First-principles data

SrAl2TiO6 (P4/mmm, no. 123); PBEsol; computed direct band gap 0.879 eV
wurtzite LiF, +2% biaxial strain in the (0001) plane, other dimensions held; PBE0@PBE; computed direct band gap 10.39 eV; vs lab value: unstrained LiF (Fm-3m): band gap = 14.2 eV (bulk)
ordered AlP0.5As0.5 (Pmn21, no. 31); r2SCAN+rVV10; computed direct band gap 1.670 eV
HfSnSi2O8 (I-4m2), +4.5% shear strain between [100] and [001]; LDA; computed direct band gap 2.469 eV